DFT results

Task: estimate the a learned potential (on structures that it relaxed and DFT didn't) result for wurtzite-derived Mg2SbN3 (ion: Mg, by: vacancy, directions: 1).
Answer: activation energy for magnesium migration by the vacancy mechanism along the most favourable path, from a machine-learned interatomic potential 1.01 eV